compound & space group & method & remark & result \\
\hline
Hg$_{2}$SnBr$_{8}$ & C2/m & r²SCAN+rVV10 & - & computed minimum direct band gap with spin-orbit coupling 1.47 eV \\
Sm2CuAs3O & Pnma & r²SCAN & - & stiffness matrix element C$_{11}$ 155 GPa; stiffness matrix element C$_{12}$ 54.7 GPa; stiffness matrix element C$_{13}$ 54.1 GPa; stiffness matrix element C$_{22}$ 174 GPa; stiffness matrix element C$_{23}$ 59.1 GPa; stiffness matrix element C$_{33}$ 157 GPa \\
BiF5 & C2/c & r²SCAN+rVV10 & - & average net Bader charge per Bi atom 3.00 e; average net Bader charge per F atom -0.60 e \\
Co$_{2}$Fe$_{3}$V(PO$_{4}$)$_{6}$ & P1 & r²SCAN+U & - & effective mass of holes at 5° to the ac-plane normal 7.2 m₀; hole effective mass at 5° from the c axis 9.6 m₀; effective mass of holes at 15° to the bc-plane normal 21 m₀ \\
Sr2AgGeSi2 & Fmmm & r²SCAN & - & average net Bader charge per Sr atom 1.40 e; average net Bader charge per Ag atom -0.66 e; average net Bader charge per Ge atom -0.95 e; average net Bader charge per Si atom -0.59 e \\
SrLu$_{2}$O$_{4}$ (strontium lutetium oxide) & Pnma & r²SCAN & - & enthalpy of formation -3.63 eV per atom \\
RaSc$_{2}$F$_{8}$ & C2 & r²SCAN & - & energy above the hull (EAH) 0.0 meV atom⁻¹; cohesive energy 5.73 eV per atom; crystal density 4.56 g/cc; energy of formation including the spin-orbit interaction -4.228 eV per atom \\
TlSrVS4 & P21/m & r²SCAN & - & non-SOC r2SCAN band gap 1.67 eV \\
Mn7AuN2 & P4/mmm & r²SCAN & metallic, and in good metals electrons carry most of the heat & ratio of bulk modulus to shear modulus 1.49; longitudinal wave velocity 5.75 km s⁻¹; shear wave velocity 3.42 km s⁻¹; Debye sound velocity v$_{D}$ 3.79 km s⁻¹; Θ$_{D}$ 483 K; minimal lattice thermal conductivity (k$_{min}$) 1.3 W/mK \\
TiRhPdPt & Pmmm & r²SCAN & - & enthalpy of formation -0.77 eV per atom \\
PuClF & P$\bar{6}$m2 & HSE & - & computed direct gap E$_{g}$^dir 1.05 eV \\
Ba(OH)Cl·4H$_{2}$O & P$\bar{1}$ & r²SCAN+rVV10 & - & energy above the hull (EAH) 7 meV atom⁻¹; cohesive energy 3.84 eV per atom; crystal density 2.57 g/cc \\